First-principles data

At the HSE06 level, RhPdGeO6 (P4_2nm) shows a computed band-gap energy of 1.50 eV.
According to r2SCAN, Pt6RhW2 (C2/m) has a computed band-gap energy of 0.00 eV.
At the HSE06 level, BiNi9TeS8 (P4/mmm) shows a computed band-gap energy of 0.00 eV.
At the HSE06 level, SnCuYSe2S (Cmcm) shows a computed band-gap energy of 2.01 eV.
According to HSE06, GaZn2CuSe4 (R3m) has a computed band-gap energy of 0.00 eV.
According to r2SCAN, LaRh2As (Cmcm) has a computed band-gap energy of 0.00 eV.
At the HSE06 level, In2NpBr4F2 (C2/m) shows a computed band-gap energy of 2.36 eV.
At the r2SCAN level, Al9Ir3Ca2 (Cmcm) shows a computed band-gap energy of 0.00 eV.
At the r2SCAN level, Mn2P2S7 (C2) shows a computed band-gap energy of 1.92 eV.
At the HSE06 level, Mn3Rb2Se4 (Ibam) shows a computed band-gap energy of 3.28 eV.
According to r2SCAN, HfAg2CaF8 (Pmmm) has a computed band-gap energy of 2.96 eV.
According to r2SCAN, MgH4C4O6 (C2/c) has a computed band-gap energy of 4.73 eV.
According to r2SCAN, In3TlEu2 (P3m1) has a computed band-gap energy of 0.00 eV.
At the HSE06 level, K2Co(SeO4)2·2H2O (P-1) shows a computed band-gap energy of 4.62 eV.
According to r2SCAN+rVV10, Sb3O4F (Cc) has a computed band-gap energy of 2.84 eV.
At the r2SCAN level, Zr8Sc3 (C2/m) shows a computed band-gap energy of 0.00 eV.